B3LYP gives CuLaS2 (space group P2_1/c, No. 14) (at 16 GPa) a calculated energy gap of 2.30 eV.

PET-MAD-S 1.6 (machine-learned potential) gives LaCsS2 (space group R-3m, No. 166) an atomic volume of 32.5 Å^3/atom.

PET-OMAD-S+D3(BJ) (machine-learned potential) gives epsilon-indium monoselenide (space group P-6m2, No. 187) (+2% (0001) biaxial strain) a lowest optical phonon frequency at Γ (imaginary shown as negative) of 24.06 cm-1.

GGA-PBE predicts that AlTlMg2I8 (space group Cmmm, No. 65) has a calculated smallest direct gap of 0.986 eV.